{"compound": "a-SiO2 with a surface OH coverage of 4.1 per nm²", "system": "reaction O-[C3H9Si]* + ZrCl4 → O-ZrCl3* + [C3H9Si]Cl at a full inhibitor layer of (dimethylamino)trimethylsilane (bound by SiMe3(NMe2) + H* → SiC3H9* + C2H7N; 2.8 per nm²), 1.45 nm² supercell", "method": "r2SCAN+rVV10", "remark": "one patch of a glass that a learned potential made; the slab has a lower form", "Bader charge on the reacting O atom in the transition state [e]": -1.54, "Bader charge on the reacting Si atom in the transition state [e]": 2.84, "Bader charge on the reacting Zr atom in the transition state [e]": 2.48, "Bader charge on the reacting Cl atom in the transition state [e]": -0.67}